DFT results

We ran PBEsol on the band of the O-H stretch of OH bonded to Hf and Ti (one mode per cell) at the reacting site after the step Hf-O-H* + TiCl4 → Hf-O-TiCl3* + HCl (earlier: HfCl4 binds at O-H and loses Cl as HCl, then H2O replaces the grafted group's Cl with OH, releasing HCl (three times)) on α-cristobalite SiO2(101) with 4.9 single silanols per nm² (1.6 nm² cell) (remark: such values missed their lab check in r2SCAN+rVV10; the product may have lower forms) and found that its ω_harm is 3671 1/cm.